Simulation summary

Calculations on tetragonal In₂CdSe₄ in I4̄2m with AMSET without the carriers' screening of phonons (r2SCAN's bands fitted to HSE06's, with spin-orbit coupling) yield a POP share of the total electron scattering rate at 600 K (pure crystal) of 96 %, an AMSET peak σS² along the most favourable axis divided by σS² along the least favourable axis at equal n-type doping and 600 K of 1.1, a maximum n-type power factor along the best axis at 600 K (AMSET) of 4.0 μW/(cm K²), an electrical conductivity σ calculated with AMSET for 10¹⁹ cm⁻³ electron doping at 600 K of 142 S/cm and a μn from AMSET at 600 K and 10¹⁹ electrons/cm³ of 88 cm²/Vs.
Calculations on rhombohedral Cd₂Hg₂MgTe₅ (112̄0) in R3m with r2SCAN+rVV10 yield an ionization energy of 5.3 eV.
With r2SCAN+rVV10, we obtain for the (100) surface of Ta4W in I4/m a surface energy per unit area of 3.2 J m-2.
Calculations on MgZnTeSe in P3m1 (temperature: 900, bands: hse06, carriers: electrons, doping: 19) with phonons at Γ and the response to a field (r2SCAN) yield a static dielectric constant εs (AMSET input) of 8.6 and an effective POP energy of 32 meV.
With HSE06, we obtain for MnVO4 in Imma a calculated direct gap Eg^dir of 2.67 eV.
With r2SCAN, we obtain for trigonal RhSr₂C₂ in P3̄m1 (remark: the magnetic order is undecided) a highest magnetic moment on any atom of 0.01 μB, a magnetisation μ0M of 0.02 T and a modulus of the electron spin polarization P(EF) of 18 %.
With r2SCAN, we obtain for monoclinic RuNi₃Si₂ in P2₁/m (spin-orbit: if heavy) an ω_log (r2SCAN, with any SOC correction) of 20.4 meV and an electron–phonon coupling constant times mean square phonon energy (r2SCAN, including any spin–orbit correction) of 205 meV².
With r2SCAN+rVV10, for the best-conducting or the mean polarisation, we obtain for hexagonal Sn₄Zr₅ in P6₃/mcm (remark: above a zero of ε1 at 1.38 eV that is too damped to count) a lowest plasmon energy for the most conductive or the average polarisation of 16.25 eV.